[the RPA on formation and cohesion (on r2SCAN's orbitals)] HfPd₆Ti (space group Fm3̄m, No. 225): cohesive energy in the random-phase approximation = 4.86 eV atom⁻¹
[the RPA on formation and cohesion (on r2SCAN's orbitals)] Ca2Hf7O16 (space group R-3): cohesive energy in the random-phase approximation = 7.20 eV atom⁻¹, E_f (RPA) = -3.72 eV atom⁻¹
[the RPA on formation and cohesion (on r2SCAN's orbitals)] BeAl2SiN4 (space group I-42m): cohesive energy in the random-phase approximation = 5.58 eV atom⁻¹, E_f (RPA) = -1.43 eV atom⁻¹
[the RPA on formation and cohesion (on r2SCAN's orbitals)] NbS₈TaW₂ (space group Pmm2, No. 25): cohesive energy in the random-phase approximation = 5.48 eV atom⁻¹, E_f (RPA) = -1.00 eV atom⁻¹
[the RPA on formation and cohesion (on r2SCAN's orbitals)] BCTi₂ (space group Cmcm, No. 63): cohesive energy in the random-phase approximation = 6.36 eV atom⁻¹
[the RPA on formation and cohesion (on r2SCAN's orbitals)] C₂F₅N₂Sb (space group Cmcm, No. 63): cohesive energy in the random-phase approximation = 4.10 eV atom⁻¹, E_f (RPA) = -1.09 eV atom⁻¹
[the RPA on formation and cohesion (on r2SCAN's orbitals)] B2AsP (space group I-42d): cohesive energy in the random-phase approximation = 4.67 eV atom⁻¹
[the RPA on formation and cohesion (on r2SCAN's orbitals)] aluminum orthoarsenate (AlAsO₄) (space group P3₁21, No. 152): cohesive energy in the random-phase approximation = 4.93 eV atom⁻¹
[the RPA on formation and cohesion (on r2SCAN's orbitals)] Al₈IrRh₇ (space group Pm3̄m, No. 221): cohesive energy in the random-phase approximation = 5.63 eV atom⁻¹, E_f (RPA) = -1.10 eV atom⁻¹
[the RPA on formation and cohesion (on r2SCAN's orbitals)] Mo2B2O9 (space group C2): cohesive energy in the random-phase approximation = 5.60 eV atom⁻¹, E_f (RPA) = -2.07 eV atom⁻¹
[the RPA on formation and cohesion (on r2SCAN's orbitals)] CMg₄N₄ (space group Pnma, No. 62): cohesive energy in the random-phase approximation = 4.26 eV atom⁻¹, E_f (RPA) = -0.74 eV atom⁻¹
[the RPA on formation and cohesion (on r2SCAN's orbitals)] MoOs₃Ti₄ (space group Im3̄m, No. 229): cohesive energy in the random-phase approximation = 6.87 eV atom⁻¹
[the RPA on formation and cohesion (on r2SCAN's orbitals)] Al2ZrO5 (space group Pmmn): cohesive energy in the random-phase approximation = 6.47 eV atom⁻¹
[the RPA on formation and cohesion (on r2SCAN's orbitals)] Zr3Si (space group I-4): cohesive energy in the random-phase approximation = 6.13 eV atom⁻¹
[the RPA on formation and cohesion (on r2SCAN's orbitals)] Pd₁₅Sn₄Y (space group P4/mmm, No. 123): cohesive energy in the random-phase approximation = 4.19 eV atom⁻¹
[the RPA on formation and cohesion (on r2SCAN's orbitals)] Be₁₂Nb (space group Cmcm, No. 63): cohesive energy in the random-phase approximation = 3.63 eV atom⁻¹, E_f (RPA) = -0.15 eV atom⁻¹ [experimental value: Be12Nb (I4/mmm): formation enthalpy -125.52 kJ/mol (298.15 K)]
[the RPA on formation and cohesion (on r2SCAN's orbitals)] As₃ScSrZr (space group P2₁/m, No. 11): cohesive energy in the random-phase approximation = 4.62 eV atom⁻¹
[the RPA on formation and cohesion (on r2SCAN's orbitals)] B₁₆Rh₉Sc₅Y₄Zr₂ (space group P6̄m2, No. 187): cohesive energy in the random-phase approximation = 6.09 eV atom⁻¹
[the RPA on formation and cohesion (on r2SCAN's orbitals)] cubic SrF2 (space group Fm-3m): cohesive energy in the random-phase approximation = 5.19 eV atom⁻¹, E_f (RPA) = -4.19 eV atom⁻¹ [experimental value: cohesive energy 368.3 kcal/mol, or 5.324 eV per atom, formation enthalpy -1215 kJ/mol (298 K)]
[the RPA on formation and cohesion (on r2SCAN's orbitals)] CN₄Zr₂ (space group P3̄m1, No. 164): cohesive energy in the random-phase approximation = 6.54 eV atom⁻¹
[the RPA on formation and cohesion (on r2SCAN's orbitals)] B1 scandium monoarsenide: cohesive energy in the random-phase approximation = 4.85 eV atom⁻¹ [experimental value: cohesive energy 227 kcal/mol (six-coordinate structure)]
[the RPA on formation and cohesion (on r2SCAN's orbitals)] BCoMo (space group Pnma, No. 62): cohesive energy in the random-phase approximation = 5.79 eV atom⁻¹
[the RPA on formation and cohesion (on r2SCAN's orbitals)] Cu₄InY (space group P6₃mc, No. 186): cohesive energy in the random-phase approximation = 3.60 eV atom⁻¹
[the RPA on formation and cohesion (on r2SCAN's orbitals)] B₃NiTi₂ (space group Cmcm, No. 63): cohesive energy in the random-phase approximation = 5.90 eV atom⁻¹